DFT results

* ordered YSe0.25S0.75 (space group Cmmm, No. 65): GGA-PBEsol density of electronic states g(E) within roughly 0.4 eV on either side of the Fermi level 0.422 states/eV per atom
* (100) Sc2Te surface (space group C2/m, No. 12), 7.5 Å slab: r²SCAN vacuum work function 3.60 eV
* Zr2PtPdCu2In2 (space group P-4m2, No. 115), iron at the copper position (site 1 of 2), 1 of 8 replaced: r²SCAN substitutional energy 0.59 eV
* spinel magnesium orthogermanate: mBJ effective mass of electrons 0.43 m0
* (100) Zr2Ag3 surface (space group P4/nmm, No. 129), 7.0 Å slab: WC (remark: doubtful: it includes the strain energy of another functional's geometry) E_surf 1.80 J/m^2
* TaCo6Al5 (space group Cmmm, No. 65), neutral aluminum monovacancy (site 3 of 3), 36-atom simulation cell, with respect to the elemental phases: GAM (remark: doubtful: it includes the strain energy of another functional's geometry) formation energy 3.98 eV
* ZnSbI (space group Cmcm, No. 63), atomically thin sheet, number of layers: 1: r2SCAN+D3(BJ) electron affinity χ 3.93 eV
* (11-20) SrPbSe2 surface (space group R-3m, No. 166), 6.5 Å slab: GGA-PBEsol E_surf 0.71 J/m^2
* TiMoC2 (space group R3m, No. 160), silicon at the carbon position (site 2 of 2), dopant: Si, 7.14%: vdW-DF-C09 density of electronic states g(E) within roughly 0.4 eV on either side of the Fermi level 0.147 states/eV per atom
* Ag4Hg2SeSI4 (space group Cm, No. 8): GGA-PBEsol effective mass of electrons 0.20 m0
* hexagonal titanium diboride, lead at the titanium position, 1 of 8 replaced: HSE density of electronic states g(E) within roughly 0.4 eV on either side of the Fermi level 0.164 states/eV per atom
* iron trialuminide (FeAl3) (space group P42/mnm, No. 136): mBJ photon energy at which the absorption coefficient reaches 10 μm⁻¹ 1.019 eV, spectral reflectance at 589 nm 49.83 %, n(589 nm) 5.005, Im(ñ) at 589 nm 1.960, n(193 nm) 1.007, Im(ñ) at 193 nm 2.652
* Co2Te2ClBr (space group Pmm2, No. 25), atomically thin sheet, 2L: HSE density of electronic states g(E) within roughly 0.2 eV on either side of the Fermi level 0.216 states/eV per atom, largest atomic spin magnetic moment 0.851 Bohr magnetons
* GaBiO4 (space group Cmmm), S substituting for O (next to 1 Bi and 2 Ga), 1 in 16: HSE (remark: doubtful: it includes the strain energy of another functional's geometry) substitutional energy 3.25 eV
* PdPt3Se8 (space group R-3, No. 148): GGA-PBEsol bulk modulus B 123 GPa
* Ba2LaRuO6 (space group R-3, No. 148), zinc at the ruthenium position, 1 of 4 replaced: r²SCAN (remark: not the ground state) a-axis lattice constant 6.068 Å, unit cell dimension c 14.69 Å, doped-site bond distance d_avg, averaged over the 6 nearest neighbours 2.027 Å, relative change in volume per atom -0.481 %
* (010) HfMnO4 surface (space group P2/c, No. 13), 5.1 Å slab: HISS (remark: not the ground state) largest atomic spin magnetic moment 2.646 Bohr magnetons
* CsRb3Cu2As2 (space group Pm), neutral Rb vacancy (next to 4 As, 2 Cs, 4 Cu and 5 Rb), 32-atom cell: r²SCAN average outward relaxation of the first-neighbor shell around the defect -0.063 Å, largest displacement magnitude among host-lattice atoms 0.975 Å
* Li2ScSbS4 (space group P2/m, No. 10): HSE effective mass of electrons 0.68 m0
* iron disilicide (FeSi2) (space group P4/mmm, No. 123): LDA density of electronic states g(E) within roughly 0.4 eV on either side of the Fermi level 0.405 states/eV per atom
* WMo2Se3Te3 (space group Cm, No. 8), atomically thin sheet, 2L: HSE06+D3 calculated band-gap energy 1.55 eV
* Ga4SiGeSe2 (space group I-4): r²SCAN polycrystalline shear modulus in the Voigt-Reuss-Hill approximation 36.55 GPa, Hill-averaged Young's modulus 91.61 GPa, Ga2GeSe–Ga2SiSe mixing energy (I-42d endmembers as reference) 0.353 meV per atom, Poisson's ratio νH in the Hill approximation 0.253, longitudinal sound velocity vl (polycrystalline) 4.821 km s⁻¹, polycrystalline transverse sound velocity 2.771 km s⁻¹
* Ag2ZnGeSe4 (space group C2): r2SCANh calculated band-gap energy 1.29 eV
* (100) Au2AgIn surface (space group I-4m2, No. 119), 8.2 Å slab: GGA-PBEsol E_surf 1.06 J/m^2